Formula; Symmetry; Case; Theory; Formation energy [eV]
MgHg3Te4; Pmn21; neutral Te vacancy (site 1 of 3), 32-atom cell, from the pure elements; DFT (r2SCAN); 1.60